| compound | symmetry | functional | result |
|---|---|---|---|
| CoGeAsO6 | C2/c, monoclinic | r2SCAN+U shifted to the HSE06 gap | refractive index for 589 nm light polarised parallel to the b-axis 2.46; real part of the refractive index at 589 nm with the electric field 18° off the a axis 2.50; refractive index (589 nm, 18° from c) 2.72 |
| Hg2H3S2 | P1, triclinic | r2SCAN+rVV10 | DOS at the Fermi level 0.068 per eV per atom |